DFT results

The (11-20) facet of AgCu3Al3 (R3m, #160) (6.9 Å thick layer) was studied in DFT (PBEsol), where its surface formation energy equals 1.26 J m⁻².
Within HISS, the (010) surface of ScCoP (Pnma) (3.7 Å film) (remark: doubtful: it includes the strain energy of another functional's geometry) is found to have a surface formation energy of 1.97 J m⁻².
The (110) surface of Ca2La3Ir2 (C2/m) (7.5 Å film) was studied in vdW-DF2 (remark: doubtful: it includes the strain energy of another functional's geometry), where its surface formation energy equals 0.91 J m⁻².
Within HSE06 hybrid DFT, the (1 0 1) facet of Ta4WMn5 (P4/mmm, #123) (11.8 Å thick layer) (remark: doubtful: it includes the strain energy of another functional's geometry) is found to have a surface formation energy of 3.93 J m⁻².
Within BEEF-vdW, the (1 1 0) facet of Ti2MnFe (Fm-3m, #225) (4.1 Å thick layer) (remark: doubtful: it includes the strain energy of another functional's geometry) is found to have a surface formation energy of 2.38 J m⁻².
Within HSE06 hybrid DFT, the (1 0 1) facet of VMoTaO6 (P-421m, #113) (8.3 Å thick layer) (remark: doubtful: it includes the strain energy of another functional's geometry) is found to have a surface formation energy of 1.53 J m⁻².
The (100) surface of InSnBi (I4mm) (5.4 Å film) was studied in DFT (PBEsol), where its surface formation energy equals 0.39 J m⁻².
Within DFT (PBEsol), the (0 0 1) facet of wilkmanite (Ni3Se4) (C2/m, #12) (10.5 Å thick layer) is found to have a surface formation energy of 1.04 J m⁻².